Simulation summary

Formula & Space group & System & Method & Result \\
\hline
OsNaCsO$_4$ & #82 & (100)-plane biaxial strain: -1% & PET-OMat-S (machine-learned potential) & volume 24.2 A^3/atom \\
AlGaHf & #187 & - & PET-OMAD-S (machine-learned potential) & E$_{form}$ -0.39 eV per atom \\